Simulation summary

r2SCAN gives NaDyTi2O6 (R3) a maximum electromechanical coupling coefficient k_t² of 31.0 %, a d33,max of 45.5 pC/N, a maximum longitudinal piezoelectric constant e33 of 5.20 C/m², a highest e31,f of a substrate-clamped film of 4.26 C/m², a largest g33 over all crystal orientations of 78.1 mV m/N and a highest thin-film figure of merit for energy harvesting (e31,f²/ε) of 27.8 GPa.